Calculated properties

crystal; space group; system; method; remark; result
Ga2AlP2N; P3m1; -0.5% biaxial strain in the (11-20) plane; PBE+D3(BJ); -; "strain energy per atom 0.542 meV per atom; mean biaxial stress (tension positive) -0.992 GPa"
Zr3Sc; Pm-3m; +1.12% shear strain between [110] and [001]; PBEsol; doubtful: it includes the strain energy of another functional's geometry; strain energy per atom 0.387 meV per atom
Y2GeSnO7; Cm, no. 8; (010)-plane biaxial strain: -2.25%; PBE; -; "strain energy per atom 7.625 meV per atom; mean biaxial stress (tension positive) -3.514 GPa"
ScAlO3; R32, no. 155; +2.4% strain along [0001], no Poisson relaxation; PET-OMat-S (machine-learned potential); -; "strain energy per atom 5.625 meV per atom; uniaxial tensile stress (negative in compression) 7.196 GPa"
CdZn4S5; R3m, no. 160; (0001)-plane biaxial strain: -1.2%; Stillinger-Weber (force field); -; "strain energy per atom 2.171 meV per atom; mean biaxial stress (tension positive) -1.348 GPa"
ZnCdSeTe; Pmm2, no. 25; +1% strain applied along the [010] axis; PET-OMat-S (machine-learned potential); -; "strain energy per atom 0.496 meV per atom; uniaxial tensile stress (negative in compression) 0.525 GPa"
Pt2Ni2SiGe3; Pm; +0.5% uniaxial strain along [001]; MACE-MPA-0 (machine-learned potential); -; "strain energy per atom 0.106 meV per atom; uniaxial tensile stress (negative in compression) 0.473 GPa"
WTi3Si2Ge2; Pm, no. 6; (001)-plane biaxial strain: -2.4%; PBEsol; -; "strain energy per atom 14.82 meV per atom; mean biaxial stress (tension positive) -6.495 GPa"
Co2Ni3Si10; R-3m, no. 166; (0001)-plane biaxial strain: -0.8%; SevenNet-l3i5 (machine-learned potential); -; "strain energy per atom 0.941 meV per atom; mean biaxial stress (tension positive) -1.424 GPa"
YIn2Ga9N12; P1, no. 1; under biaxial strain of +3% in the (010) plane, other dimensions fixed; PBE; -; "strain energy per atom 23.90 meV per atom; mean biaxial stress (tension positive) 9.239 GPa"
HfSnPtSe6; P3m1, no. 156; -1% strain applied along the [1-100] axis; LDA; -; "strain energy per atom 0.760 meV per atom; uniaxial tensile stress (negative in compression) -1.081 GPa"
CuAu-ordered Ga2PAs; P-4m2, no. 115; under biaxial strain of -3% in the (001) plane, other dimensions fixed; PBEsol; -; "strain energy per atom 23.46 meV per atom; mean biaxial stress (tension positive) -6.080 GPa"
Ba3ZrTi2O9; Pmm2, no. 25; (001)-plane biaxial strain: +3.6%; rigid-ion Morse (force field); doubtful; "strain energy per atom 30.21 meV per atom; mean biaxial stress (tension positive) 9.239 GPa"
Pb4S3Se; R-3m; -4.5% biaxial strain in the (0001) plane, other dimensions held; MACE-MPA-0 (machine-learned potential); -; "strain energy per atom 41.73 meV per atom; mean biaxial stress (tension positive) -5.837 GPa"
hexagonal FeTe; -; -0.5% strain applied along the [0001] axis; LDA; doubtful; "strain energy per atom 0.144 meV per atom; uniaxial tensile stress (negative in compression) -0.766 GPa"
Fe7Ni; Im-3m, no. 229; +1.5% strain applied along the [110] axis; MACE-MPA-0 (machine-learned potential); -; "strain energy per atom 1.971 meV per atom; uniaxial tensile stress (negative in compression) 3.591 GPa"
θ-TaN; P-6m2; +2.4% uniaxial strain along [0001]; PET-OMat-S (machine-learned potential); -; "strain energy per atom 12.38 meV per atom; uniaxial tensile stress (negative in compression) 14.44 GPa"
Pt2Ni3Cu5; C2/m; -3% uniaxial strain along [100]; EAM (force field); -; "strain energy per atom 6.600 meV per atom; uniaxial tensile stress (negative in compression) -6.049 GPa"
Cd5S2Se2Te; I-4m2, no. 119; -4.5% strain along [001], no Poisson relaxation; Stillinger-Weber (force field); -; "strain energy per atom 16.15 meV per atom; uniaxial tensile stress (negative in compression) -4.257 GPa"
ZnSiO3; C2/m, no. 12; +3% strain applied along the [010] axis; PET-MAD-S 1.6+D3(BJ) (machine-learned potential); -; "strain energy per atom 7.681 meV per atom; uniaxial tensile stress (negative in compression) 8.556 GPa"
A15 V3Si; -; (001)-plane biaxial strain: +1%; SevenNet-0 (machine-learned potential); -; "strain energy per atom 2.045 meV per atom; mean biaxial stress (tension positive) 2.464 GPa"
B3N2P; Imm2; +1.6% uniaxial strain along [100], other dimensions held; GFN1-xTB (tight binding); -; "strain energy per atom 3.444 meV per atom; uniaxial tensile stress (negative in compression) 8.683 GPa"
L10 NiFe; P4/mmm; +1.6% uniaxial strain along [001]; SevenNet-0 (machine-learned potential); -; "strain energy per atom 1.295 meV per atom; uniaxial tensile stress (negative in compression) 2.220 GPa"
low quartz (SiO2); -; under biaxial strain of -4.5% in the (0001) plane, other dimensions fixed; non-SCC DFTB (tight binding); -; "strain energy per atom 13.38 meV per atom; mean biaxial stress (tension positive) -4.323 GPa"